ZrNb₄TaGe₄ (space group P4/m)
functional: MS-PBEl
remark: doubtful: it includes the strain energy of another functional's geometry
enthalpy of mixing ΔH_mix from the P4/m end members Zr₅TaGe₄ and Nb₅TaGe₄: 11.05 meV atom⁻¹